DFT results

SCAN+rVV10 predicts that NiAgF4 [Cmmm] has a spin polarisation near the Fermi level of 99.20 % and a largest spin moment on one atom of 1.562 μB. AM05 predicts that Al$_{6}$CuRu$_{2}$ [C2/m] (under uniaxial strain of +1.2% in the [100] direction) has a density of states within about 0.2 eV of the Fermi level of 0.212 states/eV per atom. DFT-PBEsol gives Al$_{2}$SSe$_{2}$ [Cc] (remark: doubtful) a hole mass (harmonic mean over directions) of 0.745 m_e. DFT-HSE06 predicts that Cs3SO4H [P-43m] has an electron effective mass of 0.54 electron masses. DFT-PBEsol gives AgFe$_{2}$Ga$_{3}$ [P4/mmm] (in the Fe$_{2}$AgAl$_{3}$ lattice) a density of states within about 0.2 eV of the Fermi level of 0.789 states/eV per atom, a spin polarisation near the Fermi level of -53.95 % and a largest spin moment on one atom of 0.397 μB. SevenNet-0 (machine-learned potential) gives LaPd$_{4}$Zn [Cmmm] a shear modulus (Hill average) of 28.66 GPa, a Young's modulus (Hill average) of 79.45 GPa, a Poisson's ratio (Hill average) of 0.386, a longitudinal speed of sound in a polycrystal of 4.060 km/s, a transverse speed of sound in a polycrystal of 1.748 km/s and an elastic Debye temperature of 222.0 K. TM gives B11 AuTi (+1.5% equibiaxial strain in (110)) a density of states within about 0.2 eV of the Fermi level of 0.523 states/eV per atom, a mean Fermi velocity of 3.988 10⁵ m/s, an energy relative to the unstrained cell of 6.778 meV/atom and a mean in-plane stress, positive in tension of 4.575 GPa. DFT-PBEsol gives La5Ag4Si [P4/mmm] a volume of 26.0 Å³ per atom. PET-OMat-S (machine-learned potential) predicts that the Ir-Co-Cu-Al compound Ir2CoCuAl2 [P4mm] has a lowest optical phonon at the zone centre (negative if imaginary) of 56.92 cm⁻¹. DFT-r2SCAN predicts that Cd$_{3}$MnTe$_{4}$ [R3m] (ferromagnetic (0001) planes stacked antiferromagnetically) has a density of 5.430 g/cm³ and a mean distance to the nearest neighbour of 2.805 Å. TASK gives Fe$_{2}$MgO$_{9}$Sr$_{3}$ [P3m1] a calculated band gap of 0.53 eV. HSE12s gives Cu$_{2}$Sn$_{2}$Y [P4/nmm] (+2% equibiaxial strain in (001)) a mean in-plane stress, positive in tension of 2.139 GPa.